DFT results

Q: What does HSE06 give for calcium silver chromium fluoride (CaAg2CrF8) (space group P2/m, no. 10)?
A: The theoretical minimum vertical gap between the valence and conduction bands is 0.80 eV.

Task: estimate the r²SCAN+rVV10 result for C7H13Cl2Mo2NO6 (space group P-1, no. 2).
Answer: theoretical minimum vertical gap between the valence and conduction bands 2.34 eV

Task: estimate the HSE06 result for copper platinum fluoride (CuPtF6) (space group Cc, no. 9).
Answer: theoretical minimum vertical gap between the valence and conduction bands 3.63 eV and theoretical SOC-corrected band gap 3.60 eV

Q: What does HSE06 give for potassium lithium cerium antimonide (KLi2CeSb2) (space group P-3m1, no. 164)?
A: The theoretical minimum vertical gap between the valence and conduction bands is 1.29 eV.

Task: estimate the HSE06 result for C9H5Cl2NO (space group P2/c, no. 13).
Answer: theoretical minimum vertical gap between the valence and conduction bands 3.04 eV and theoretical SOC-corrected band gap 3.04 eV

Task: estimate the HSE06 result for yttrium iridium oxide (Y2IrO6) (space group P21/c, no. 14).
Answer: theoretical minimum vertical gap between the valence and conduction bands 1.85 eV

Q: What does GW (G₀W₀@r²SCAN) give for gamma-MnO2 (space group C2/m, no. 12)?
A: The theoretical minimum vertical gap between the valence and conduction bands is 1.77 eV, the theoretical SOC-corrected band gap is 1.51 eV, the abs(E_VBM↑ − E_VBM↓) is 0.42 eV, the CBM splitting between the two spin channels is 0.20 eV, the Z_VBM is 0.69 and the QP weight at the CBM is 0.70.
Measurements on MnO2 (pyrolusite, P42/mnm) find a band gap of 0.25 eV. Measurements on MnO2 (β, P42/mnm) find a band gap of 0.26 eV.

Task: estimate the HSE06 result for terbium rhodium iodide (Tb7RhI12) (space group R-3, no. 148) (remark: 4f levels left out).
Answer: theoretical minimum vertical gap between the valence and conduction bands 0.48 eV, theoretical SOC-corrected band gap 0.45 eV and theoretical direct band gap with SOC 0.48 eV